Calculated properties

hybrid DFT (HSE06) run on hcp cobalt, [1-100], [0001] shear strain component = +4.5% (remark: doubtful: it relaxed to a cell whose proportions differ from the given one's by over 8%) finished: lowest ω_opt(Γ) (< 0 if imaginary) = -162.3 cm-1